DFT results

Ti3AlB4 (Pmmm)
functional: DFT-PBEsol
DOS near EF (about ±0.2 eV): 0.399 states/eV per atom
isotropic shear modulus μ (Hill approximation): 183.7 GPa
VRH-averaged elastic modulus E: 422.8 GPa
Voigt-Reuss-Hill Poisson ratio ν_VRH: 0.151
longitudinal sound velocity vl (polycrystalline): 10.08 km/s
polycrystalline shear wave velocity: 6.463 km/s

Ag-Ga compound Ag3Ga (Pm-3m)
functional: DFT (LDA)
DOS near EF (about ±0.2 eV): 0.299 states/eV per atom
average Fermi velocity: 11.66 10⁵ m/s

AuNiSn (P4/nmm)
functional: DFT-HSE06
DOS near EF (about ±0.2 eV): 0.395 states/eV per atom

Ta5Fe (P4/mmm), +2.4% biaxial strain in the (100) plane
functional: r²SCAN+SOC
DOS near EF (about ±0.2 eV): 0.916 states/eV per atom
largest on-site spin moment: 1.778 μ_B
highest atom-resolved orbital moment mL in absolute value: 0.065 μ_B

MoSi2-type Zr2Pd, shear strain of +3% between the [110] and [001] directions
functional: DFT-r2SCAN
DOS near EF (about ±0.2 eV): 0.644 states/eV per atom
average Fermi velocity: 4.478 10⁵ m/s
E_strain: 3.371 meV per atom
σ_shear: 1.828 GPa

Zr2Pb2CGe3 (Pmm2)
functional: TASK
DOS near EF (about ±0.2 eV): 0.434 states/eV per atom

Sr-Cu-Zn compound Sr2CuZn (R3m)
functional: rVV10
DOS near EF (about ±0.2 eV): 0.672 states/eV per atom
average Fermi velocity: 4.952 10⁵ m/s
isotropic shear modulus μ (Hill approximation): 9.60 GPa
VRH-averaged elastic modulus E: 25.26 GPa
C11: 44.89 GPa
C12: 21.38 GPa

ZrTiTe4 (P2/m), -3% uniaxial strain along [001], other dimensions held
functional: r²SCAN+D3(BJ)
remark: doubtful
DOS near EF (about ±0.2 eV): 0.306 states/eV per atom

vanadium nickel antimonide (VNiSb) (F-43m), 2.5 GPa
functional: r²SCAN+SOC
DOS near EF (about ±0.2 eV): 0.799 states/eV per atom
largest on-site spin moment: 1.982 μ_B
highest atom-resolved orbital moment mL in absolute value: 0.028 μ_B

Cu5Si (P-62m)
functional: DFT-PBEsol
DOS near EF (about ±0.2 eV): 0.315 states/eV per atom
isotropic shear modulus μ (Hill approximation): 52.18 GPa
VRH-averaged elastic modulus E: 142.1 GPa
C11: 234.2 GPa
C12: 163.5 GPa
C13: 110.1 GPa

hafnium zirconium tantalum germanide (HfZrTa2Ge2) (I4mm)
functional: DFT-HSE06
DOS near EF (about ±0.2 eV): 0.329 states/eV per atom
isotropic shear modulus μ (Hill approximation): 80.59 GPa
VRH-averaged elastic modulus E: 208.1 GPa
C11: 221.9 GPa
C12: 173.3 GPa
C13: 92.52 GPa

Ni-Au-Cu-Sn compound NiAu2CuSn2 (Immm), 16 GPa
functional: DFT-r2SCAN
DOS near EF (about ±0.2 eV): 0.353 states/eV per atom

CdSn3Te4 (P4/mmm)
functional: DFT (LDA)
DOS near EF (about ±0.2 eV): 0.203 states/eV per atom

HfZrCN (R3m)
functional: DFT-r2SCAN
DOS near EF (about ±0.2 eV): 0.233 states/eV per atom
average Fermi velocity: 8.809 10⁵ m/s
orientationally averaged unscreened plasma frequency: 6.663 eV
ωp (basal plane): 6.791 eV
Drude plasma energy ħω_p along the c axis: 6.399 eV
direction-averaged ρλ: 10.67 10⁻¹⁶ Ω m²

barium magnesium oxide (Ba3MgO) (Pm-3m), ε_biax = +2% in the (001) plane
functional: DFT-HSE06
DOS near EF (about ±0.2 eV): 0.760 states/eV per atom
E_strain: 0.570 meV per atom
mean in-plane stress (negative in compression): 0.249 GPa

Ti-Nb-Zn compound Ti3NbZn2 (P4/mmm)
functional: optB86b-vdW
DOS near EF (about ±0.2 eV): 1.036 states/eV per atom

HfZrS3Te (P3m1)
functional: BLYP+SOC
DOS near EF (about ±0.2 eV): 0.239 states/eV per atom

Zr-Au-Al compound ZrAuAl (P6_3/mmc), uniaxial [11-20] strain of -1.5%
functional: DFT-PBEsol
DOS near EF (about ±0.2 eV): 0.876 states/eV per atom
E_strain: 1.481 meV per atom
uniaxial tensile stress (negative in compression): -0.981 GPa

Au-Ag compound AuAg5 (P-62m)
functional: DFT-r2SCAN
DOS near EF (about ±0.2 eV): 0.275 states/eV per atom
orientationally averaged unscreened plasma frequency: 8.124 eV
ωp (basal plane): 8.117 eV
Drude plasma energy ħω_p along the c axis: 8.138 eV
direction-averaged ρλ: 9.948 10⁻¹⁶ Ω m²
bulk resistivity × MFP, basal plane: 9.908 10⁻¹⁶ Ω m²

Ag-In-Sn compound AgInSn (Cm)
functional: WC
DOS near EF (about ±0.2 eV): 0.387 states/eV per atom
average Fermi velocity: 11.22 10⁵ m/s
orientationally averaged unscreened plasma frequency: 8.611 eV
direction-averaged ρλ: 9.073 10⁻¹⁶ Ω m²

Ta-Mo compound TaMo3 (Immm), shear strain of +4.5% between the [010] and [001] directions
functional: MVS
DOS near EF (about ±0.2 eV): 0.441 states/eV per atom
average Fermi velocity: 7.315 10⁵ m/s

LaPtIn3 (I4mm)
functional: DFT-r2SCAN
DOS near EF (about ±0.2 eV): 0.457 states/eV per atom

TiPt2S2Se4 (P3m1), ε_biax = -1.5% in the (0001) plane
functional: optB88-vdW
DOS near EF (about ±0.2 eV): 0.220 states/eV per atom

monteponite (CdO), uniaxial [001] strain of -0.8%
functional: WC
DOS near EF (about ±0.2 eV): 0.220 states/eV per atom
average Fermi velocity: 2.291 10⁵ m/s